Relaxed structures from a DFT study of a Si vacancy near the interface of SiO2 on Si0.75Ge0.25(001) strained to Si

They can include metastable forms and reference structures, such as a clean host or a free molecule. Learned potentials proposed many of the starting structures, and made any amorphous part.

A periodic cell (Ge20H6O69Si112, charge -3, net moment 1 μB), relaxed in r2SCAN:
207
Lattice="10.8886 0 0 0 10.8886 0 0.5327 0.1803 30.2467" pbc="T T T"
O 2.814 8.2 0.129
O 8.334 2.705 0.235
Si 1.663 7.108 0.619
Si 1.303 1.311 0.739
Si 4.405 4.115 0.658
Si 3.935 9.312 0.65
Si 7.256 1.574 0.789
Si 7.469 7.393 0.793
Si 9.149 9.109 0.766
Si 9.44 3.77 0.865
Si 2.813 5.414 1.854
Si 2.831 0.037 1.977
Si 8.333 5.523 1.976
Si 0.088 8.202 1.98
Si 5.578 8.21 1.954
Si 5.688 2.777 2.069
Si 8.29 10.845 2.107
Si 0.041 2.6 2.198
Si 4.213 1.411 3.338
Si 1.509 4.06 3.33
Si 4.196 6.786 3.268
Si 1.473 9.546 3.348
Si 7.015 4.157 3.409
Si 9.692 6.81 3.399
Si 6.855 9.546 3.426
Si 9.599 1.278 3.54
Si 2.878 2.759 4.725
Ge 5.531 5.447 4.745
Si 2.86 8.167 4.658
Si 8.291 8.186 4.724
Si 8.306 2.762 4.791
Ge 0.133 5.396 4.773
Ge 0.12 10.811 4.844
Ge 5.502 10.904 4.803
Ge 1.53 6.828 6.147
Ge 1.518 1.383 6.164
Ge 6.93 1.415 6.19
Si 9.659 4.042 6.209
Si 4.198 4.081 6.171
Ge 6.928 6.843 6.169
Si 4.131 9.494 6.151
Si 9.61 9.472 6.206
Si 8.293 5.421 7.53
Si 5.498 8.19 7.546
Si 11.015 2.697 7.584
Si 5.539 2.751 7.569
Si 2.874 5.442 7.555
Si 10.996 8.146 7.553
Si 2.832 10.86 7.559
Si 8.298 10.89 7.554
Si 4.172 1.379 8.896
Si 1.543 4.037 8.894
Si 6.948 4.077 8.917
Si 9.629 6.787 8.894
Si 1.47 9.497 8.932
Si 6.878 9.559 8.867
Si 9.654 1.335 8.97
Si 4.162 6.84 8.965
Ge 11.029 5.38 10.236
Si 8.224 8.18 10.18
Si 2.864 2.699 10.326
Si 8.319 2.749 10.31
Ge 5.552 5.428 10.304
Ge 5.503 10.905 10.295
Si 2.816 8.213 10.381
Ge 11.002 10.81 10.388
Ge 6.891 1.436 11.703
Si 4.213 4.064 11.723
Si 9.703 4.066 11.706
Ge 6.962 6.829 11.692
Si 9.533 9.388 11.676
Ge 1.585 1.289 11.797
Ge 1.405 6.786 11.758
Si 4.14 9.628 11.776
Si 8.639 5.71 13.031
Si 10.345 7.564 12.98
Si 5.553 8.24 13.027
Si 8.216 10.83 12.984
Si 11.078 2.716 13.085
Si 2.861 5.403 13.09
Si 5.662 2.897 13.184
Si 2.798 10.781 13.349
Si 9.572 1.322 14.258
Si 4.121 6.958 14.361
Si 4.278 1.433 14.488
Si 1.551 4.058 14.506
Si 7.162 4.365 14.483
Si 6.96 9.493 14.461
Si 10.895 8.388 15.075
Si 10.725 10.676 15.592
Si 8.373 2.705 15.733
Si 2.465 8.098 15.679
Ge 10.92 5.429 15.766
Ge 5.715 5.826 15.817
Si 3.122 2.932 15.929
Si 8.501 8.349 15.899
Ge 5.571 10.867 15.9
O 1.146 0.603 16.197
Si 10.216 3.485 16.969
Si 3.819 9.54 16.972
Si 4.202 4.63 17.112
Si 1.737 6.435 17.149
Si 7.224 1.211 17.18
Si 0.9 1.775 17.314
Si 9.323 9.95 17.3
O 2.408 2.39 17.364
Ge 6.999 7.221 17.435
O 2.994 5.548 17.749
O 8.285 0.184 17.912
H 3.061 10.471 17.856
O 6.653 2.084 18.44
H 9.832 3.743 18.385
O 5.022 4.138 18.44
O 1.076 7.229 18.448
Si 5.295 8.549 18.488
O 9.97 9.087 18.579
O 0.461 1.06 18.727
Si 6.318 3.495 19.122
O 7.601 4.495 19.153
O 9.588 6.476 19.219
Si 10.633 7.728 19.188
O 5.804 9.898 19.33
Si 8.011 6.071 19.351
O 4.789 7.53 19.711
Si 11.011 1.202 20.286
O 5.891 3.189 20.649
O 9.419 1.173 20.669
O 11.081 8.136 20.711
O 0.74 2.598 20.806
Si 5.644 10.429 20.842
O 4.696 0.837 21.012
O 7.747 6.349 20.966
O 0.772 10.786 21.02
O 3.303 3.006 21.26
Si 4.59 7.692 21.305
O 7.096 10.856 21.393
Si 4.766 2.386 21.466
O 1.615 4.987 21.587
Si 10.979 9.452 21.636
Si 1.801 3.364 21.735
O 3.065 7.294 21.695
O 4.962 9.225 21.71
Si 8.621 0.271 21.76
O 9.403 9.75 21.905
O 5.523 6.707 22.185
Si 7.021 6.147 22.392
Si 2.353 6.094 22.506
O 7.002 4.596 22.894
O 5.245 2.541 23.013
O 0.813 9.185 23.056
O 8.641 1.027 23.19
O 1.486 2.857 23.241
O 3.483 5.268 23.327
O 1.354 6.692 23.624
O 7.697 7.005 23.601
Si 6.219 3.535 23.844
H 1.923 3.276 23.99
Si 0.681 8.046 24.186
O 10.034 7.72 24.479
Si 8.093 1.24 24.684
O 7.22 2.605 24.709
O 5.334 4.388 24.9
Si 3.917 5.151 24.868
Si 8.583 7.236 24.933
O 7.208 10.829 25.139
O 2.74 4.251 25.539
O 4.052 6.61 25.539
O 1.368 8.549 25.543
O 9.369 1.457 25.659
O 8.703 5.833 25.751
O 7.988 8.405 25.897
O 5.467 8.845 25.944
H 2.805 10.573 26.031
Si 6.906 9.588 26.153
O 0.776 2.71 26.366
Si 4.568 7.678 26.647
Si 2.145 9.423 26.662
Si 10.168 2.24 26.826
Si 2.045 3.592 26.844
O 9.355 3.608 27.166
Si 8.975 5.19 27.218
O 3.28 8.423 27.288
O 3.134 2.638 27.552
O 5.306 4.158 27.646
O 6.938 10.214 27.649
O 5.428 6.834 27.737
O 1.632 4.79 27.83
O 1.097 9.967 27.764
O 10.198 6.023 27.904
O 10.341 1.179 28.038
O 5.367 1.447 27.968
O 7.616 5.351 28.067
Si 4.58 2.83 28.255
Si 6.032 5.448 28.342
Si 6.156 0.245 28.742
Si 0.579 5.539 28.81
Si 11.037 10.793 28.794
O 9.942 9.782 29.425
O 1.382 6.746 29.515
O 5.11 10.193 29.538
H 7.697 7.322 29.608
O 7.217 0.965 29.709
O 4.435 3.131 29.832
O 10.897 4.462 29.851
O 5.756 5.374 29.935
O 1.009 0.423 30.042
H 2.367 2.483 30.045

A periodic cell (Ge20H6O69Si112, charge -3, net moment 1 μB), relaxed in r2SCAN:
207
Lattice="10.8886 0 0 0 10.8886 0 0.5327 0.1803 30.2467" pbc="T T T"
O 2.833 8.212 0.128
O 8.346 2.724 0.238
Si 1.681 7.119 0.615
Si 1.324 1.315 0.736
Si 4.432 4.119 0.669
Si 3.95 9.325 0.654
Si 7.275 1.584 0.788
Si 7.495 7.403 0.803
Si 9.175 9.122 0.782
Si 9.456 3.785 0.868
Si 2.835 5.426 1.851
Si 2.85 0.051 1.987
Si 8.362 5.54 1.994
Si 0.121 8.218 1.984
Si 5.601 8.226 1.957
Si 5.716 2.786 2.079
Si 8.314 10.866 2.111
Si 0.062 2.61 2.194
Si 4.237 1.424 3.344
Si 1.531 4.076 3.327
Si 4.221 6.798 3.269
Si 7.037 4.172 3.419
Si 9.73 6.836 3.408
Si 1.495 9.564 3.362
Si 6.877 9.569 3.429
Si 9.622 1.299 3.545
Si 2.907 2.783 4.726
Si 2.895 8.187 4.664
Si 8.323 8.217 4.728
Ge 5.537 0.046 4.812
Si 8.337 2.786 4.801
Ge 0.176 5.425 4.778
Ge 5.558 5.471 4.755
Ge 0.141 10.835 4.854
Ge 1.543 1.413 6.16
Ge 6.958 1.449 6.205
Si 4.226 4.101 6.182
Si 9.692 4.082 6.203
Ge 1.578 6.85 6.162
Ge 6.975 6.864 6.163
Si 4.175 9.514 6.153
Si 9.624 9.511 6.226
Si 8.331 5.45 7.542
Si 5.567 8.219 7.54
Si 11.013 8.163 7.539
Si 2.867 10.889 7.539
Si 8.321 0.057 7.59
Si 0.159 2.745 7.573
Si 5.587 2.798 7.591
Si 2.927 5.466 7.582
Si 4.211 1.402 8.879
Si 1.554 4.079 8.906
Si 9.667 6.811 8.908
Si 1.487 9.529 8.882
Si 6.931 9.57 8.9
Si 9.658 1.454 8.978
Si 6.996 4.124 8.961
Si 4.28 6.846 8.963
Si 8.274 8.18 10.224
Si 2.925 2.752 10.296
Ge 11.021 5.384 10.274
Si 2.863 8.21 10.262
Ge 5.546 10.947 10.293
Ge 10.999 10.871 10.293
Si 8.38 2.882 10.417
Ge 5.69 5.506 10.402
Si 9.607 9.461 11.629
Ge 1.543 1.368 11.668
Ge 6.938 1.462 11.717
Si 4.281 4.089 11.716
Ge 1.514 6.805 11.652
Si 4.154 9.578 11.666
Si 9.678 4.286 11.914
Ge 7.179 6.847 11.891
Si 5.553 8.242 12.949
Si 11.046 2.729 13.013
Si 10.719 7.871 12.962
Si 8.222 10.805 12.985
Si 2.897 5.414 13.055
Si 2.793 10.837 13.118
Si 5.659 2.874 13.198
Si 8.947 6.063 13.685
Si 9.608 1.299 14.224
Si 1.265 9.276 14.213
Si 4.257 6.888 14.33
Si 1.537 4.029 14.409
Si 6.844 9.5 14.424
Si 4.203 1.411 14.479
Si 7.196 4.319 14.499
Si 8.222 7.951 15.548
Si 10.815 10.652 15.507
Ge 10.846 5.384 15.582
Si 2.716 8.098 15.634
Si 8.366 2.633 15.706
Ge 5.731 5.715 15.82
Si 3.022 2.9 15.872
Ge 5.511 10.886 15.866
O 1.016 0.655 16.356
Si 10.141 3.541 16.929
Si 9.284 9.563 16.889
Si 4.154 4.542 17.005
Si 1.679 6.441 16.953
Si 3.874 9.559 17.039
Si 7.262 1.085 17.078
Si 0.814 1.887 17.383
O 2.342 2.453 17.361
Ge 6.882 7.203 17.439
O 2.908 5.493 17.537
O 8.271 10.74 17.515
H 2.974 10.469 17.801
O 4.961 3.916 18.298
H 9.752 3.895 18.317
O 1.025 7.086 18.32
O 9.902 8.852 18.258
O 6.787 1.935 18.418
Si 5.278 8.529 18.56
O 0.354 1.21 18.793
Si 6.283 3.349 19.024
Si 10.564 7.59 19.024
O 7.499 4.429 19.089
O 9.53 6.339 19.152
Si 7.934 5.999 19.288
O 5.861 9.826 19.437
O 4.692 7.519 19.754
Si 10.9 1.209 20.346
O 5.815 3.077 20.55
O 10.998 8.108 20.515
O 9.302 1.137 20.695
O 7.691 6.297 20.908
Si 5.593 10.382 20.924
O 4.605 0.768 21.018
O 0.618 2.554 20.988
O 0.662 10.737 20.965
O 3.228 2.957 21.226
Si 4.694 2.332 21.42
Si 4.53 7.655 21.352
Si 10.884 9.365 21.509
O 6.997 10.866 21.557
O 1.559 4.93 21.68
O 3.013 7.239 21.748
Si 8.563 0.194 21.794
Si 1.763 3.308 21.819
O 4.891 9.184 21.781
O 9.304 9.642 21.793
O 5.499 6.673 22.198
Si 7.001 6.104 22.352
Si 2.32 6.04 22.574
O 6.978 4.546 22.831
O 0.738 9.059 22.909
O 5.194 2.527 22.958
O 8.745 0.875 23.251
O 1.569 2.79 23.34
O 3.477 5.218 23.356
O 7.714 6.943 23.559
O 1.341 6.65 23.706
Si 6.205 3.485 23.784
H 2.033 3.227 24.061
Si 0.649 8.042 24.148
O 10.011 7.737 24.502
O 7.226 2.539 24.606
Si 8.111 1.187 24.692
O 5.36 4.33 24.882
Si 3.949 5.104 24.886
Si 8.563 7.204 24.911
O 7.199 10.803 25.163
O 1.362 8.677 25.435
O 4.096 6.569 25.539
O 2.778 4.212 25.574
O 9.349 1.461 25.699
O 8.714 5.807 25.734
O 7.925 8.35 25.878
O 5.424 8.855 25.978
H 2.858 10.599 26.09
Si 6.883 9.562 26.168
O 0.773 2.712 26.401
Si 2.135 9.444 26.632
Si 4.541 7.662 26.654
Si 10.162 2.245 26.854
Si 2.051 3.582 26.876
O 9.349 3.614 27.192
Si 8.976 5.197 27.217
O 3.21 8.371 27.247
O 3.132 2.629 27.601
O 5.298 4.169 27.652
O 1.07 9.966 27.731
O 6.946 10.193 27.663
O 1.642 4.806 27.833
O 5.396 6.845 27.769
O 10.201 6.032 27.899
O 5.393 1.457 27.964
O 7.608 5.383 28.047
O 10.337 1.189 28.069
Si 4.594 2.83 28.269
Si 6.028 5.46 28.347
Si 6.173 0.249 28.743
Si 0.585 5.555 28.808
Si 11.05 10.796 28.794
O 9.963 9.789 29.441
O 1.386 6.763 29.516
O 5.115 10.214 29.542
H 7.731 7.329 29.616
O 7.237 0.97 29.709
O 4.473 3.124 29.849
O 10.907 4.478 29.85
O 5.782 5.375 29.943
O 1.061 0.419 30.018
H 2.391 2.499 30.057

A periodic cell (Ge20H6O69Si112, charge -3, net moment 1 μB), relaxed in r2SCAN:
207
Lattice="10.8886 0 0 0 10.8886 0 0.5327 0.1803 30.2467" pbc="T T T"
O 2.822 8.209 0.122
O 8.339 2.717 0.229
Si 1.671 7.12 0.615
Si 3.939 9.322 0.65
Si 1.311 1.312 0.739
Si 4.413 4.122 0.665
Si 7.264 1.585 0.785
Si 7.477 7.4 0.793
Si 9.155 9.117 0.769
Si 9.446 3.778 0.862
Si 2.82 5.425 1.85
Si 5.586 8.22 1.948
Si 2.838 0.044 1.98
Si 8.343 5.531 1.974
Si 0.1 8.215 1.974
Si 5.699 2.785 2.069
Si 8.298 10.857 2.102
Si 0.048 2.607 2.191
Si 4.223 1.418 3.331
Si 1.516 4.069 3.321
Si 4.207 6.795 3.263
Si 7.025 4.164 3.407
Si 9.708 6.821 3.388
Si 1.482 9.554 3.35
Si 6.864 9.556 3.418
Si 9.608 1.288 3.535
Si 2.887 2.768 4.711
Ge 5.542 5.457 4.741
Si 2.877 8.176 4.654
Si 8.306 8.196 4.708
Si 8.317 2.772 4.786
Ge 0.147 5.411 4.761
Ge 0.126 10.821 4.84
Ge 5.513 10.916 4.793
Ge 1.547 6.837 6.138
Si 4.154 9.503 6.144
Ge 1.528 1.397 6.15
Ge 6.937 1.425 6.182
Si 4.205 4.085 6.159
Si 9.67 4.063 6.192
Ge 6.954 6.851 6.153
Si 9.612 9.482 6.198
Si 2.89 5.446 7.545
Si 8.309 5.433 7.526
Si 5.538 8.2 7.529
Si 11.005 8.155 7.533
Si 2.848 10.872 7.537
Si 8.298 10.901 7.549
Si 0.135 2.72 7.56
Si 5.552 2.766 7.56
Si 4.189 1.383 8.88
Si 9.644 1.379 8.934
Si 1.539 4.055 8.884
Si 6.957 4.09 8.914
Si 4.214 6.834 8.927
Si 9.654 6.795 8.887
Si 1.478 9.515 8.895
Si 6.907 9.553 8.885
Ge 11.032 5.387 10.246
Si 8.279 8.185 10.201
Si 2.894 2.732 10.293
Si 8.321 2.774 10.318
Ge 5.597 5.456 10.321
Si 2.839 8.191 10.29
Ge 10.985 10.845 10.316
Ge 5.523 10.918 10.292
Ge 1.531 1.359 11.699
Ge 6.908 1.428 11.72
Si 4.235 4.074 11.715
Si 9.661 4.131 11.729
Ge 1.463 6.811 11.691
Ge 7.039 6.834 11.728
Si 9.608 9.42 11.662
Si 4.153 9.562 11.7
Si 11.039 2.742 13.048
Si 5.573 8.235 12.999
Si 8.238 10.803 12.985
Si 2.885 5.433 13.067
Si 10.636 7.797 13.054
Si 5.618 2.853 13.19
Si 8.68 5.762 13.167
Si 2.784 10.827 13.166
Si 9.613 1.291 14.246
Si 1.24 9.255 14.237
Si 1.484 4.123 14.446
Si 7.168 4.296 14.433
Si 4.253 6.892 14.365
Si 4.188 1.431 14.504
Si 6.931 9.479 14.451
Si 10.862 10.687 15.555
Si 8.403 2.689 15.691
Si 2.722 8.121 15.671
Ge 10.919 5.523 15.785
Ge 5.792 5.741 15.814
Si 8.356 8.104 15.777
Si 3.023 2.982 15.916
Ge 5.576 10.912 15.883
O 1.082 0.773 16.292
Si 10.148 3.598 16.977
Si 3.914 9.593 17.033
Si 7.308 1.175 17.117
Si 4.22 4.606 17.053
Si 1.775 6.494 17.102
Si 9.364 9.722 17.065
Si 0.835 1.936 17.393
O 2.35 2.54 17.407
Ge 6.92 7.219 17.48
O 3.057 5.607 17.663
O 8.373 10.925 17.654
H 3.025 10.517 17.794
O 5.019 3.978 18.341
O 6.813 2.012 18.446
H 9.702 3.857 18.368
O 1.113 7.193 18.444
O 9.992 8.985 18.42
Si 5.294 8.556 18.571
O 0.386 1.18 18.77
Si 6.331 3.415 19.077
Si 10.631 7.673 19.129
O 7.553 4.486 19.154
O 9.58 6.425 19.193
Si 7.989 6.057 19.341
O 5.878 9.859 19.437
O 4.704 7.558 19.767
Si 10.941 1.23 20.33
O 5.858 3.122 20.595
O 11.037 8.133 20.646
O 9.347 1.177 20.698
O 0.67 2.598 20.914
Si 5.625 10.418 20.926
O 4.639 0.806 21.027
O 7.737 6.35 20.958
O 0.705 10.78 20.995
O 3.265 2.998 21.235
Si 4.725 2.367 21.443
Si 4.551 7.694 21.365
O 7.036 10.902 21.535
O 1.587 4.977 21.637
Si 10.926 9.429 21.591
Si 8.592 0.257 21.805
Si 1.785 3.356 21.784
O 3.03 7.297 21.764
O 4.934 9.219 21.792
O 9.347 9.715 21.861
O 5.509 6.694 22.2
Si 7.013 6.138 22.384
Si 2.323 6.084 22.557
O 6.993 4.58 22.864
O 5.211 2.554 22.986
O 0.772 9.152 23.002
O 8.721 0.974 23.248
O 1.543 2.841 23.299
O 3.468 5.256 23.354
O 7.697 6.985 23.597
O 1.321 6.68 23.674
Si 6.209 3.523 23.816
H 1.998 3.266 24.033
Si 0.656 8.062 24.179
O 10.01 7.759 24.501
Si 8.098 1.225 24.706
O 7.213 2.581 24.664
O 5.348 4.379 24.892
Si 3.929 5.138 24.887
Si 8.568 7.233 24.936
O 7.197 10.822 25.149
O 1.365 8.619 25.502
O 2.76 4.233 25.561
O 4.061 6.599 25.551
O 9.341 1.464 25.713
O 8.713 5.831 25.749
O 7.947 8.384 25.904
O 5.437 8.859 25.96
H 2.832 10.597 26.064
Si 6.885 9.585 26.163
O 0.767 2.716 26.386
Si 4.549 7.681 26.658
Si 2.14 9.447 26.656
Si 10.161 2.254 26.859
Si 2.041 3.592 26.862
O 9.353 3.625 27.192
Si 8.972 5.207 27.227
O 3.244 8.412 27.28
O 3.124 2.639 27.581
O 5.289 4.175 27.65
O 6.933 10.215 27.656
O 1.628 4.808 27.826
O 5.409 6.851 27.757
O 1.082 9.983 27.751
O 10.192 6.043 27.914
O 5.374 1.464 27.966
O 10.344 1.202 28.076
O 7.603 5.374 28.057
Si 4.578 2.84 28.264
Si 6.022 5.462 28.347
Si 6.157 0.258 28.744
Si 0.579 5.555 28.811
Si 11.039 10.801 28.803
O 9.944 9.788 29.428
O 1.385 6.76 29.514
O 5.104 10.213 29.539
H 7.708 7.329 29.607
O 7.222 0.975 29.707
O 4.444 3.135 29.842
O 10.904 4.473 29.851
O 5.763 5.381 29.941
O 1.027 0.409 30.049
H 2.371 2.481 30.039

A periodic cell (Ge20H6O69Si112, charge -2), relaxed in r2SCAN:
207
Lattice="10.8886 0 0 0 10.8886 0 0.5327 0.1803 30.2467" pbc="T T T"
O 2.835 8.193 0.151
O 8.348 2.706 0.254
Si 4.43 4.116 0.65
Si 1.677 7.097 0.607
Si 3.956 9.314 0.643
Si 1.306 1.285 0.723
Si 7.269 1.564 0.777
Si 7.482 7.38 0.778
Si 9.171 9.107 0.763
Si 9.461 3.777 0.851
Si 2.836 5.412 1.857
Si 2.846 0.036 1.984
Si 8.352 5.526 1.988
Si 0.122 8.2 1.98
Si 5.604 8.204 1.957
Si 5.707 2.771 2.069
Si 8.312 10.851 2.11
Si 0.067 2.605 2.191
Si 4.239 1.402 3.343
Si 1.528 4.066 3.335
Si 4.229 6.773 3.275
Si 7.028 4.152 3.415
Si 9.732 6.808 3.403
Si 1.493 9.548 3.361
Si 6.877 9.551 3.429
Si 9.634 1.277 3.538
Si 2.905 2.759 4.734
Si 2.895 8.167 4.673
Si 8.323 8.19 4.737
Si 8.338 2.758 4.802
Ge 0.178 5.41 4.788
Ge 5.564 5.45 4.763
Ge 5.536 10.914 4.815
Ge 0.148 10.818 4.859
Ge 1.544 1.392 6.17
Ge 6.962 1.417 6.206
Si 4.23 4.077 6.18
Si 9.69 4.061 6.204
Ge 1.582 6.826 6.169
Ge 6.97 6.844 6.174
Si 4.175 9.498 6.16
Si 9.637 9.48 6.221
Si 8.332 5.432 7.549
Si 0.157 2.723 7.58
Si 5.585 2.765 7.589
Si 2.935 5.444 7.586
Si 0.143 8.144 7.555
Si 5.559 8.198 7.557
Si 2.868 10.871 7.555
Si 8.322 10.896 7.584
Si 4.212 1.381 8.894
Si 1.56 4.059 8.907
Si 6.985 4.098 8.949
Si 9.676 6.791 8.912
Si 1.506 9.502 8.909
Si 6.923 9.547 8.917
Si 9.668 1.386 8.96
Si 4.269 6.828 8.983
Si 8.296 8.173 10.231
Si 2.922 2.735 10.304
Ge 11.052 5.386 10.273
Si 2.862 8.183 10.315
Ge 11.012 10.839 10.314
Ge 5.537 10.921 10.312
Si 8.344 2.779 10.352
Ge 5.685 5.476 10.402
Ge 1.576 1.324 11.681
Ge 6.912 1.443 11.735
Si 4.257 4.087 11.726
Ge 1.458 6.827 11.718
Si 4.192 9.54 11.717
Si 9.6 9.459 11.66
Si 9.715 4.105 11.768
Ge 7.179 6.824 11.861
Si 11.072 2.667 13.029
Si 5.624 8.232 13.028
Si 8.215 10.812 13.002
Si 2.883 5.432 13.067
Si 10.606 7.852 13.054
Si 5.628 2.869 13.204
Si 2.806 10.809 13.161
Si 8.912 5.715 13.356
Si 1.196 9.303 14.248
Si 9.591 1.292 14.256
Si 4.251 6.9 14.348
Si 1.501 4.051 14.401
Si 4.187 1.427 14.512
Si 7.165 4.311 14.482
Si 6.925 9.508 14.506
Ge 10.771 5.381 15.578
Si 2.702 8.149 15.613
Si 10.813 10.706 15.604
Si 8.35 2.665 15.703
Ge 5.762 5.774 15.84
Si 8.437 8.18 15.75
Si 3.018 2.962 15.904
Ge 5.526 10.904 15.9
O 1.071 0.798 16.277
Si 1.614 6.542 16.926
Si 10.105 3.563 16.967
Si 4.125 4.649 17.026
Si 3.86 9.582 17.048
Si 7.214 1.203 17.137
Si 9.273 9.801 17.12
Si 0.829 1.942 17.398
O 2.343 2.545 17.401
Ge 6.936 7.282 17.431
O 2.84 5.583 17.494
O 8.298 0.117 17.729
H 2.95 10.493 17.796
H 9.688 3.937 18.34
O 0.958 7.227 18.265
O 6.649 2.091 18.397
O 4.879 4.099 18.378
O 9.882 9.046 18.478
Si 5.282 8.556 18.559
O 0.376 1.186 18.768
Si 6.208 3.493 19.062
O 7.461 4.529 19.108
Si 10.552 7.702 19.089
O 9.523 6.442 19.176
Si 7.928 6.089 19.316
O 5.849 9.867 19.42
O 4.72 7.536 19.754
Si 10.918 1.218 20.328
O 5.776 3.181 20.586
O 11.063 8.121 20.587
O 9.323 1.145 20.684
O 0.62 2.592 20.924
O 7.697 6.361 20.939
Si 5.606 10.414 20.916
O 4.642 0.815 21.014
O 0.696 10.77 20.981
O 3.211 2.957 21.276
Si 4.692 2.371 21.447
Si 4.54 7.684 21.352
O 7.024 10.862 21.537
O 1.561 4.965 21.643
Si 10.928 9.404 21.553
O 3.02 7.269 21.736
Si 8.584 0.213 21.791
Si 1.733 3.342 21.803
O 4.896 9.217 21.768
O 9.345 9.673 21.828
O 5.495 6.704 22.216
Si 6.999 6.14 22.374
Si 2.32 6.066 22.55
O 6.986 4.579 22.85
O 5.21 2.545 22.981
O 0.772 9.119 22.965
O 8.729 0.921 23.24
O 1.466 2.848 23.322
O 3.467 5.234 23.341
O 7.705 6.977 23.584
O 1.341 6.67 23.686
Si 6.214 3.514 23.8
H 1.953 3.256 24.044
Si 0.663 8.055 24.162
O 10.021 7.747 24.503
O 7.228 2.569 24.635
Si 8.102 1.207 24.688
O 5.355 4.364 24.888
Si 3.934 5.119 24.871
Si 8.575 7.223 24.921
O 7.192 10.816 25.151
O 4.062 6.579 25.544
O 1.37 8.642 25.477
O 2.77 4.211 25.556
O 9.341 1.45 25.706
O 8.717 5.82 25.741
O 7.949 8.37 25.895
O 5.436 8.847 25.956
Si 6.887 9.569 26.149
H 2.843 10.604 26.092
O 0.772 2.698 26.394
Si 4.546 7.665 26.643
Si 2.144 9.44 26.647
Si 10.161 2.238 26.848
Si 2.049 3.575 26.854
O 9.357 3.612 27.193
Si 8.976 5.194 27.212
O 3.24 8.394 27.271
O 3.128 2.625 27.587
O 5.299 4.16 27.651
O 6.938 10.192 27.652
O 1.642 4.794 27.822
O 5.407 6.84 27.753
O 1.085 9.959 27.758
O 10.195 6.029 27.911
O 5.384 1.452 27.972
O 10.339 1.184 28.073
O 7.612 5.367 28.056
Si 4.584 2.828 28.259
Si 6.029 5.454 28.331
Si 6.17 0.241 28.729
Si 0.587 5.541 28.792
Si 11.033 10.781 28.79
O 9.937 9.765 29.425
O 1.387 6.746 29.514
O 5.119 10.201 29.54
H 7.737 7.324 29.588
O 7.238 0.95 29.703
O 4.451 3.125 29.843
O 10.918 4.462 29.845
O 5.775 5.376 29.934
H 2.379 2.435 30.013
O 1 0.382 30.062
